With rev-vdW-DF2, we obtain for atomic fluorine occupying a subsurface interstice of aluminum/scandium-terminated Al3Sc(111) (F: 1.1 at./nm², strongest-binding site ≤ 2.15 Å deep) a largest host-lattice atomic displacement u_max of 0.66 angstrom and a host strain energy E_strain of 0.66 eV.
With r²SCAN+rVV10//rev-vdW-DF2, we obtain for CHCOH(ads) → CCOH(ads) + H(ads) on the Ru(10-15) surface (remark: the same calculation in rev-vdW-DF2 missed its lab check) an activation energy (Ea) relative to the adsorbed reactant state of 0.19 eV and an apparent activation barrier, referenced to the gas-phase reactant of -3.98 eV.
Calculations on O-site N paired with O-site N in α-aluminum(III) oxide (R-3c) (ground-state configuration in each charge state) with HSE06 (remark: the supercell may bias an open shell's anisotropy; not checked against measurements) yield a thermodynamic transition level ε(+1/0) relative to the valence band maximum at a hydrostatic volumetric strain of -1.5% of 2.298 eV, a thermodynamic transition level ε(+1/0) relative to the valence band maximum at a hydrostatic volumetric strain of +1.5% of 2.380 eV, a (+1/0) charge transition level above the VBM at -2% biaxial strain in the (001) plane of 2.307 eV, a (+1/0) charge transition level above the VBM at +2% biaxial strain in the (001) plane of 2.208 eV, a (+1/0) charge transition level above the VBM at -1% strain under uniaxial stress along [100], most favorable defect orientation of 2.314 eV and a (+1/0) charge transition level above the VBM at +1% strain under uniaxial stress along [100], most favorable defect orientation of 2.302 eV.
Calculations on an isolated pair of neutral B and Tl atoms (lowest electronic state found, relative to the separate atoms) with scalar-relativistic CCSD(T) (remark: not checked against measurements) yield an energy relative to the separated atoms at R = 0.2 Å of 6431.5 eV, an energy relative to the separated atoms at R = 0.3 Å of 2633.2 eV, an energy relative to the separated atoms at R = 0.35 Å of 1792.2 eV, an energy relative to the separated atoms at R = 0.4 Å of 1256.9 eV, an energy relative to the separated atoms at R = 0.45 Å of 909.6 eV and an energy relative to the separated atoms at R = 0.5 Å of 677.0 eV.
Calculations on an In atom (bonded to 5 O; 3.50 Å from the defect) at interstitial H (charge +1; as a hydroxyl; nearest metals Zn at 2.4 Å, In at 2.6 Å, Zn at 2.6 Å, Zn at 2.8 Å and In at 2.9 Å) in low-density amorphous InGaZnO4 (5.24 g/cm³) with LAK on r²SCAN geometries (remark: such values missed their lab check, which had only other elements; a learned potential made the glass; the sign means little, as η is near 1) yield a ¹¹⁵In quadrupolar coupling constant C_Q of -212 MHz.
With transition-state theory on rev-vdW-DF2//r²SCAN+rVV10, we obtain for HfCl4 adsorbed on wurtzite CoO(0001) with 5.7 bridging OH per nm² (a model of cobalt's native oxide) (1.40 nm² cell) (remark: not checked against measurements; includes a rearrangement of the surface; this method nearly closes the oxide's gap) an Arrhenius activation energy for molecular desorption (250 °C) of 2.57 eV, a log10 k_des (k_des in s⁻¹) for desorption of the intact molecule at 150 °C of -13.5, a log10 k_des (k_des in s⁻¹) for desorption of the intact molecule at 250 °C of -7.6, a log10 k_des (k_des in s⁻¹) for desorption of the intact molecule at 350 °C of -3.6 and a log10 k_des (k_des in s⁻¹) for desorption of the intact molecule at 450 °C of -0.8.
With r²SCAN on r²SCAN+rVV10 geometries, we obtain for a surface O atom (bonded to 3 Hf, and to C of the adsorbate; 1.5 Å below the adsorbate-free surface's top heavy atom) beside intact adsorbed CO2 on hydroxyl-covered monoclinic HfO2(-111) with OH densities of 2.3 nm⁻² (terminal) and 2.3 nm⁻² (bridging) (adsorbate coverage of 0.76 per nm²) (remark: at best metastable, as a reacted form is lower) a net Bader charge of the oxygen atom in the ground state of -1.29 e and a final-state Bader charge of O, including the core-hole charge of -0.77 e.
With harmonic transition-state theory on r²SCAN+rVV10//rev-vdW-DF2, we obtain for the reaction CH3CH(CH2)NC* → CH3C(CH2)NC* + H* on Ni(111) (remark: the same calculation in rev-vdW-DF2 missed its lab check on barriers) a base-10 logarithm of the forward reaction rate constant in s⁻¹ at 200 °C of 10.1, a base-10 logarithm of the forward reaction rate constant in s⁻¹ at 300 °C of 10.5, a base-10 logarithm of the forward reaction rate constant in s⁻¹ at 400 °C of 10.8 and a log₁₀(k_−1/s⁻¹), reverse step, per site with θ = 1 for each reacting adsorbate, T = 300 °C of 6.0.
Calculations on gaseous Rh(C2H4)(CO) (name: carbonyl(ethylene)rhodium) with ωB97M-V//ωB97X-D3(BJ) yield an anion relaxation energy (E_relaxed − E_neutral geometry) of -0.17 eV.
With r²SCAN+rVV10, we obtain for the reaction Ru(EtCp)2 → Ru(EtCp)* + EtCp* (Ru(EtCp)2 = bis(ethylcyclopentadienyl)ruthenium) at a full inhibitor layer of acetic acid (bound by AcOH → C2H3O2* + ½ H2; 7.4 per nm²) on bare W(110) surface (supercell area of 1.48 nm²) (remark: not checked against measurements; a surface atom is drawn up, over an unknown barrier; from a constrained structure, not a true saddle; its electronic state is in doubt; the inhibitors move aside, over an unknown barrier) a transition-state level, with the zero of energy at the separated reactants of 10.06 eV, an activation barrier from the adsorbed state of 10.66 eV and a transition-state destabilization by the inhibitor (positive if raised), inhibited minus uninhibited surface at their respective best sites of 13.47 eV.
Calculations on the reaction Si-Si + HF → Si-F + H-Si of one molecule with one Si-Si bond in hydrogenated amorphous silicon carbide (SiC:H) with 42% H (modelled as Si40C44H60) (at one 2.21 Å bond picked as typical, with the attacked Si bonded to 1 H, 2 C and 1 Si, and the leaving Si to 3 C and 1 Si at angles of 88°, 100° and 115° to the bond) with r²SCAN+rVV10 (remark: not checked against measurements; the glass is a bond-switching model) yield an E(pre-reaction complex) − E(empty glass) − E(free molecule) of -0.43 eV.
Calculations on the second transition state in the aqueous cleavage of the Si-O bond of Si(OSiH3)2F-OSiH3 (a cluster model of SiO2) by water (helped by NH4⁺) (3 further explicit waters, etchant at 1 mol/L, associative path; at this point: H transfer) with B3LYP-D4/C-PCM yield a distance between the central Si and the leaving O of 1.657 angstrom and an unsigned wavenumber of the imaginary mode of 451 cm-1.